Simulation summary

## α-quartz SiO2 in P3221, Hf on Si's site next to a vacancy of O, charge +1, spin 1/2, about C1 symmetry, nucleus: O with 2 Si at 1.58 to 1.64 Å, 1.58 Å from the atom with the most spin
PBEsol on HSE06 geometries results
remark: this charge is never the stable one
isotropic ¹⁷O hyperfine coupling a: -32.2 MHz
axial ¹⁷O hyperfine coupling b (A∥ = a + 2b): -11.8 MHz
quadrupole coupling eQVzz/h of ¹⁷O: -5.02 MHz
net spin on the atom (in its Voronoi cell): 0.076 electrons